Calculated properties

formula; space group; case; theory; remark; result
Cd4Te3S; P-43m; -; HSE06@PBE; -; theoretical band-gap energy 1.3 eV
TaMoSe3Te; P3m1; neutral molybdenum interstitial, supercell size: 24 atoms; PBE; doubtful: the average over energy may be far from the value at the Fermi level itself, and can even change the other way; average DOS within approximately ±0.4 eV of the Fermi level 0.473 states/eV per atom
ilmenite-type ZnGeO3; R-3; (11-20) surface, 5.0 Å film; PET-MAD-S 1.6 (machine-learned potential); -; surface energy 1.2 J m-2
TiMoS2Se2; P3m1; neutral Se-on-S antisite (next to 3 Mo), 24-atom cell, from the pure elements; PET-OMat-S (machine-learned potential); doubtful: it includes the strain energy of another functional's geometry; ΔEf 0.2 eV
(110)-oriented α-WB surface; I41/amd; t_film = 6.7 Å; r²SCAN; -; work function φ 4.6 eV
(010)-oriented VGeSn surface; Fdd2; t_film = 9.0 Å; r²SCAN; -; magnetic moment per atom 0.7 μ_B/atom
ordered Cs0.75Rb0.25H; Pm-3m; -; PBEsol; -; static dielectric constant 11
ordered AlSe0.25S0.75; P3m1; chlorine incorporated on the selenium sublattice, 1 out of 4; PBE+D3(BJ); doubtful: the moment doesn't fit the electron count, so bands are partly filled on this k-mesh; "total spin magnetic moment of the cell 0.757 μB; largest local magnetic moment (spin contribution) 0.033 μB"
(11-20)-oriented ordered Ba0.5Sr0.5F2 surface; R-3m; t_film = 4.3 Å; LDA; -; E_vac − E_VBM 6.9 eV
WVS2Se2; P3m1; phosphorus incorporated on the sulfur sublattice (next to 3 W), 1 out of 8; r²SCAN+D3(BJ); -; "a-axis length 3.256 Å; c-axis length 12.35 Å; mean distance between the dopant and its 3 nearest neighbours 2.402 Å; relative change in volume per atom -0.516 %"
CuPt-ordered GaP0.5As0.5; R3m; -; LDA; -; atomic volume 21 Å³/atom
ZrMoN2; P-6m2; hafnium incorporated on the zirconium sublattice, 25% Hf-doped; PBE; -; average DOS within approximately ±0.4 eV of the Fermi level 0.507 states/eV per atom
(010)-oriented TiRuO4 surface; Cmmm; t_film = 6.7 Å; PBE; -; "⟨dNN⟩ 1.890 Å; geometric slab thickness excluding atomic radii 6.062 Å; minimum interatomic distance 1.824 Å"
Cr2Se3; R-3; -; PBEsol; doubtful: the average over energy may be far from the value at the Fermi level itself, and can even change the other way; average DOS within approximately ±0.4 eV of the Fermi level 0.317 states/eV per atom
Mg4AsCl5; P-62m; -; r²SCAN; -; theoretical band-gap energy 3.2 eV
SnSiGe2O8; P-1; -; r²SCAN; doubtful; mh* (harmonic average over directions) 2.807 m0